Calculated properties

(101)-oriented Ti2WSi2 surface in P4/mbm, tetragonal, 10.6 Å thick layer
functional: r2SCAN
density of electronic states g(E) within roughly 0.2 eV on either side of the Fermi level: 0.493 states/eV per atom